First-principles data

r²SCAN predicts that NaSrSbCl6 (space group P312) has a lowest optical phonon at the zone centre (negative if imaginary) of 19.42 cm⁻¹. MACE-MPA-0 (machine-learned potential) predicts that Mg1 S3 Te3 Zn5 (space group P3m1) has a lowest optical phonon at the zone centre (negative if imaginary) of 19.98 cm⁻¹. GGA-PBEsol gives N4 U1 W1 (space group P4/mmm) (+1.5% biaxial strain in the (001) plane, other dimensions held) a lowest optical phonon at the zone centre (negative if imaginary) of -508.1 cm⁻¹. GGA-PBEsol gives CaCuFeP2 (space group I-4m2) (remark: not the ground state) a lowest optical phonon at the zone centre (negative if imaginary) of 165.1 cm⁻¹. MACE-MPA-0 (machine-learned potential) gives Pb1 S3 Zn2 (space group P-3m1) a lowest optical phonon at the zone centre (negative if imaginary) of -93.12 cm⁻¹. SevenNet-l3i5 (machine-learned potential) predicts that O5 Rb4 W1 (space group I4) has a lowest optical phonon at the zone centre (negative if imaginary) of -55.04 cm⁻¹. MACE-MPA-0 (machine-learned potential) gives Al6 Nb1 Rh2 (space group Fmmm) a lowest optical phonon at the zone centre (negative if imaginary) of 73.05 cm⁻¹. HSE gives Al2 Co1 Ni1 (space group Fm-3m) a lowest optical phonon at the zone centre (negative if imaginary) of 214.6 cm⁻¹. BEEF-vdW predicts that UNi2In (space group Fm-3m) has a lowest optical phonon at the zone centre (negative if imaginary) of 51.39 cm⁻¹. GGA-PBEsol predicts that TaNi4 (space group R-3m) has a lowest optical phonon at the zone centre (negative if imaginary) of 67.01 cm⁻¹. MACE-MPA-0 (machine-learned potential) predicts that Co1 Cu1 Ti2 (space group P4/mmm) has a lowest optical phonon at the zone centre (negative if imaginary) of 57.83 cm⁻¹. PET-OMat-S (machine-learned potential) gives Y2Cu2Cd (space group Immm) a lowest optical phonon at the zone centre (negative if imaginary) of 91.34 cm⁻¹. GGA-PBEsol gives Ba4 Bi2 Mg1 N2 Sr1 (space group Cmmm) a lowest optical phonon at the zone centre (negative if imaginary) of 20.18 cm⁻¹. SevenNet-0 (machine-learned potential) predicts that Nd3Pt2In3 (space group P-62m) has a lowest optical phonon at the zone centre (negative if imaginary) of 56.06 cm⁻¹. HSE06+D3(BJ) predicts that Nb1 S2 Se2 Sn1 (space group C2/m) has a lowest optical phonon at the zone centre (negative if imaginary) of 30.70 cm⁻¹. SevenNet-l3i5 (machine-learned potential) gives Ga1 Ni1 Sc1 (space group P-62m) a lowest optical phonon at the zone centre (negative if imaginary) of 82.14 cm⁻¹. rev-vdW-DF2 predicts that montroydite (HgO) (space group Pnma) (+1.5% uniaxial strain along [100], other dimensions held) has a lowest optical phonon at the zone centre (negative if imaginary) of 37.06 cm⁻¹. PET-OMat-S (machine-learned potential) predicts that As2 Pt1 Rb4 (space group R-3m) has a lowest optical phonon at the zone centre (negative if imaginary) of 36.75 cm⁻¹. GGA-PBEsol gives Cu1 F4 La1 (space group P4/mmm) a lowest optical phonon at the zone centre (negative if imaginary) of -96.92 cm⁻¹. PET-OMAD-S (machine-learned potential) gives Sn2 Ta1 Zr3 (space group P-3m1) a lowest optical phonon at the zone centre (negative if imaginary) of 68.36 cm⁻¹. GFN1-xTB (tight binding) predicts that C4 Ti2 V1 Zr1 (space group C2/m) has a lowest optical phonon at the zone centre (negative if imaginary) of 175.6 cm⁻¹. PET-OMat-S (machine-learned potential) gives Pu1 Rh3 (space group Pm-3m) a lowest optical phonon at the zone centre (negative if imaginary) of 114.2 cm⁻¹. PET-OMat-S (machine-learned potential) predicts that Ga2TeS (space group P4/mmm) (on the lattice of Al2TeS) has a lowest optical phonon at the zone centre (negative if imaginary) of -129.7 cm⁻¹. MACE-MPA-0 (machine-learned potential) predicts that Co1 Ta1 Ti1 W1 (space group F-43m) has a lowest optical phonon at the zone centre (negative if imaginary) of 144.1 cm⁻¹.